Crystal; Symmetry; Case; Functional; Remark; Result
NiAl (nickel monoaluminide); Pm-3m; relaxed [111] tensile loading at a fixed hydrostatic pressure of 8 GPa, with the pressurized crystal as the stress and strain reference; r2SCAN meta-GGA; past the first instability in r2SCAN; "transverse strain (perpendicular to the load and to [1-10], at 15% tensile strain) -3.1 %; transverse strain (perpendicular to the load and to [1-10], at 17.5% tensile strain) -3.6 %; transverse strain (perpendicular to the load and to [1-10], at 20% tensile strain) -4.1 %; transverse strain (perpendicular to the load and to [1-10], at 22.5% tensile strain) -4.6 %; transverse strain (perpendicular to the load and to [1-10], at 25% tensile strain) -5.1 %; transverse strain (perpendicular to the load and to [1-10], at 27.5% tensile strain) -5.6 %"
β-gallium oxide; -; N_i, charge 0, spin 1/2, about C1 symmetry, nucleus: O with 1 N at 1.32 Å and 1 Ga at 1.90 Å, 1.32 Å from the atom with the most spin; PBEsol on HSE06 geometries; -; "isotropic ¹⁷O hyperfine coupling a -16.1 MHz; axial ¹⁷O hyperfine coupling b (A∥ = a + 2b) -45.0 MHz; net spin on the atom (in its Voronoi cell) 0.258 electrons"